Computed values

SevenNet-l3i5 (machine-learned potential) run on silver tetracyanoborate (AgBC4N4) (P-43m, cubic), -3% uniaxial strain along [001] finished: cell volume per atom = 19.3 Å³/atom
DFT-HSE06 run on InVTa (Imma, orthorhombic) finished: density of states within about 0.2 eV of the Fermi energy = 0.560 states/eV per atom
DFT-HSE06 run on TaAu3Zn2 (P4/mmm) finished: calculated energy band gap = 0.00 eV
DFT-PBEsol run on B4N2PAs (P3m1, trigonal) (remark: without LO-TO splitting) finished: top zone-centre optical mode = 988 cm^-1
DFT-HSE06 run on ScNi4Cu (F-43m), at 6 GPa finished: lowest zone-centre optic mode frequency (negative when imaginary) = 122.5 cm^-1
DFT-PBEsol run on InHfSe2 (R-3m, rhombohedral) finished: cell volume per atom = 26.2 Å³/atom
DFT (LDA) run on Sn2Ge2S3Se (Cm, monoclinic) finished: cell volume per atom = 21.9 Å³/atom
MN15-L run on MnRuZn4 (P4/mmm) (remark: doubtful) finished: total magnetic moment per atom = 0.50 Bohr magnetons per atom
DFT-r2SCAN run on Al2CuS3Br (Cm, monoclinic) finished: theoretical density = 3.246 g cm⁻³, mean nearest-neighbour (NN) spacing = 2.261 angstrom, lattice parameter a = 12.45 angstrom, b lattice parameter = 3.696 angstrom, cell length c = 6.611 angstrom, β (conventional cell) = 99.02 °
DD-r2SCANH run on GaAlIn4P4Sb2 (P1, triclinic) finished: calculated smallest valence-to-conduction band gap at the same k-point = 0.975 eV
DFT-PBEsol run on Ga3Ru2 (I4/mmm, tetragonal), +1.5% uniaxial strain along [100], other dimensions held finished: calculated energy band gap = 0.00 eV
DFT-r2SCAN run on Co3V2 (I4/mmm, tetragonal), at 16 GPa finished: (V − V_0)/V_0 = -6.242 %